1. free-standing (100) slab of antipolar orthorhombic (Pbca) HfO₂ with 6 cation layers, Miller indices based on a 10.0 × 5.2 × 5.0 Å unit cell, each surface carrying 2 extra O in peroxide form per 26 Å² cell: LDA on r2SCAN+rVV10 geometries (remark: not checked against measurements) specific surface energy (mean of both faces, relative to the crystal and free O2 at 0 K) 1.90 J m⁻², excess energy over the bulk monoclinic (P21/c) polymorph and free O₂ molecules at 0 K 549.1 meV per cation, E(parent bulk) − E(monoclinic P21/c bulk) 28.9 meV per cation, peroxide formation energy per added O, referenced to the clean slab and O₂ (negative = exothermic) -0.219 eV, absolute value of the vacuum-level discontinuity across the film 1.16 eV
2. isolated slab with 6 metal-atom layers built from bulk ferroelectric Pca21 Hf₀.₅Zr₀.₅O₂ in the (010) orientation, c as the polar axis, Hf layers alternating with Zr layers, each surface carrying 1 adsorbed NH₃ per 27 Å²: r2SCAN+rVV10 (remark: not checked against measurements) specific surface energy (mean of both faces, relative to the crystal and free NH3 at 0 K) 1.18 J m⁻², excess energy over the bulk monoclinic (P21/c) polymorph and free NH₃ molecules at 0 K 363.8 meV per cation, E(parent bulk) − E(monoclinic P21/c bulk) 38.7 meV per cation, mean NH₃ uptake energy per molecule, relative to the adsorbate-free film (negative if downhill) -1.699 eV
3. vacuum-separated ZrO₂ (100) slab containing 6 cation planes and constructed from the nonpolar orthorhombic structure (space group Pbcn), clean slab, indexed to a 5.0 × 5.6 × 5.2 Å bulk cell: HSE06 on r2SCAN+rVV10 geometries (remark: not checked against measurements; the Pbcn crystal isn't quite a minimum; it may have no barrier to the lower form; only metastable) specific surface energy (mean of both faces) 2.05 J m⁻², ΔE vs. bulk monoclinic (P21/c) 733.0 meV per cation, absolute value of the vacuum-level discontinuity across the film 0.00 eV